Computed values

formula  system  theory  result
hydroxylated beta-Ga2O3 (010) surface with 5.8 terminal and 5.8 bridging OH groups per square nanometre  reaction O-H* + O-GaEt2* → (O)2GaEt* + C2H6 (later ligand exchange; following O-H* + GaEt3 → O-GaEt2* + C2H6; the grafted Ga is bonded to one O and one OH of the surface), 1.37 nm² cell  r²SCAN+rVV10  transition-state interatomic distance of the H–C bond made in the reaction 1.39 Å; transition-state interatomic distance of the Ga–O bond made in the reaction 2.10 Å; TS bond length of the O–H bond that is cleaved 1.25 Å; TS bond length of the Ga–C bond that is cleaved 2.21 Å; lower bound on ν_imag at the transition state 1085 1/cm
hydroxylated monoclinic ZrO2(-111), with 4.5 bridging OH per nm²  reaction O-H* + Ru(dmbd)(CO)3 → O-Ru(CO)3(dmbd·H)* (Ru(dmbd)(CO)3 = tricarbonyl(2,3-dimethylbutadiene)ruthenium), 1.33 nm² cell  r²SCAN+rVV10  dTS(H–C) of the bond formed in the reaction 1.30 Å; dTS(Ru–O) of the bond formed in the reaction 2.09 Å; dTS(O–H) of the bond cleaved in the reaction 1.36 Å; TS imaginary frequency (lower bound) 1077 1/cm